Computed values

GW (G0W0@PBE) gives ordered Cd0.5Zn0.5F2 (Cmmm, No. 65) a calculated smallest direct gap of 6.146 eV.

DFT (PBEsol) predicts that TaSbO5 (I4mm) (at 7.5 GPa) (remark: doubtful) has a hole mass (harmonic mean over directions) of 1.432 m_e.

DFT (PBEsol) gives intermetallic InSn (R-3m, No. 166) a formation energy of 0.00 eV/atom.

DFT (PBEsol) gives aluminum vanadium nitride (Al3V3N8) (Pm, No. 6) (+1% isotropic strain within the (100) plane) a volume of 11.9 Å³/atom.